Simulation summary

Calculations on NiPtO$_{4}$ (Cmmm, No. 65) with r2SCAN+U yield a Ni RMS displacement per axis at 0 K of 0.036 Å, a Pt RMS displacement per axis at 0 K of 0.024 Å and an O RMS displacement per axis at 0 K of 0.052 Å.